## AlFeSi (space group C2/m)
MACE-MPA-0 (machine-learned potential) results
lowest zone-center optical phonon frequency (negative if imaginary): 126.6 1/cm